Calculated properties

ordered In0.25Al0.75P in P-43m, point defect Cr_In, an ordered alloy
functional: DD-RSH-CAM
nearest-neighbour Cr–P distance, charge state +1: 2.40 Å
magnitude of the Cr displacement from its lattice site for defect charge +1: 0.02 Å
nearest-neighbour Cr–P distance, charge state 0: 2.41 Å
magnitude of the Cr displacement from its lattice site for defect charge 0: 0.11 Å
nearest-neighbour Cr–P distance, charge state -1: 2.46 Å
magnitude of the Cr displacement from its lattice site for defect charge -1: 0.00 Å

wurtzite AlN in P63mc, Be_Al-S_N complex, charge +1, spin 1/2, about Cs symmetry, nucleus: Al with 4 N at 1.87 to 1.90 Å, 1.9 Å from the atom with the most spin, mean of 2 alike
functional: DD-PBE0 on HSE06 geometries
remark: the isotropic part lacks core polarization
a_iso(²⁷Al): -27.0 MHz
²⁷Al dipolar hyperfine coupling b (A_∥ = a_iso + 2b): 1.22 MHz

rearranged form of amorphous HfO2 with F, then modified (O replaced by 2 F: 3.3 per nm²), recoil ejection of HfF5 from the surface, kick along the outward normal to the group HfF5 as a whole with ligands that it shared with its neighbours, which has 1 Hf-O, 1 Hf-F and 4 F-Hf bonds to the surface and whose Hf lies 2.21 Å below the highest atom, 1.19 nm² cell at 0 K
functional: r²SCAN molecular dynamics
remark: not checked against measurements; it probably comes clear as an ion, and the cost of making it neutral is counted; may be off, as the trajectory didn't conserve energy well; a learned potential made the glass; the threshold for a recoil of one of its atoms alone could be quite different
energy threshold for recoil-induced ejection (E_thr): 15.7 eV
ratio of threshold recoil energy to frozen-atom removal energy: 1.08

C in Fd-3m, point defect Se_C, charge +2
functional: HSE06 (partly with r²SCAN force constants) + T-matrix
remark: not checked against measurements; from a small supercell, whose images affect the defect strongly
first (lowest) phonon-scattering resonance frequency, from phase shifts, whether sharp or broad: 9.2 THz

the reaction SiH3N(CH3)2* → SiH2N(CH3)2* + H* on Si-terminated tetragonal MoSi2(112) precovered with 19.4 Mo per nm², 1.24 nm² cell
functional: r²SCAN+rVV10//rev-vdW-DF2
remark: the same calculation in rev-vdW-DF2 missed its lab check on clean surfaces' barriers; the surface itself rearranges; the layer rearranges into a lower form than its reference; an adsorbed state may be short-lived; it may split as it lands; the barrier may be far too high, as the top wasn't joined to the reactant; no saddle, as the path falls straight to the products; further bonds break past the saddle
barrier along the proposed path, relative to the adsorbed reactant: 0.39 eV

substitutional Au on the W site in amorphous W39Si23N38, mean over sites
functional: PBEsol on r²SCAN geometries
remark: not checked against measurements; a learned potential made the glass; sites were chosen for an easy hop of the host's atom
energy barrier for hopping into an adjacent W vacancy: 1.44 eV

ordered AlSb0.5As0.5 in P-4m2, point defect Te_Sb, an ordered alloy, in the growth that favours it most, with chemical potentials relative to the elements of -0.88 eV for Te and -0.48 eV for Sb
functional: r²SCAN+rVV10 with HSE06 band edges
remark: not checked against measurements
E_form at the VBM (q = +1): -0.69 eV
E_form (E_F at midgap): -0.02 eV

amorphous indium zinc oxide with an atomic In:Zn ratio of 2:1, Zn atom (neighbours O at 1.97, 2.00 and 2.03 Å; H at 1.64 Å; nearest metal Zn at 2.97 Å; 1.64 Å from the defect) at interstitial H (charge -1; as H on metal; nearest metals Zn at 1.6 Å, Zn at 1.8 Å, Zn at 2.9 Å, In at 2.9 Å and In at 3.1 Å)
functional: r²SCAN ΔSCF
remark: not checked against measurements; a learned potential made the glass; usually not the lowest form at this charge; without the cell's charged background, about 0.2 eV higher per unit of positive charge
Zn 2p core-level binding energy shift relative to the Zn average in the defect-free film: 0.37 eV